Computed values

- BaCd2Sb in P4mm: PBEsol (remark: without LO-TO splitting) top optical phonon 128 cm⁻¹
- In2BNSb2 in Cm: r2SCAN (remark: without LO-TO splitting) top optical phonon 962 cm⁻¹